compound	case	theory	remark	O binding energy at fixed charge state q = +1 (free-atom reference, positive = bound) [eV]	Eb vs. free O atom (EF = EV of Si, positive if bound) [eV]
oxygen–nitrogen-vacancy complex in the vicinity of the Si(001)–Si₃N₄ interface	z = 2.1 Å into amorphous Si₃N₄, with z = 0 at interface 1	r²SCAN	one site in one model; a lower state of another sort isn't counted; not checked against measurements	8.74	8.74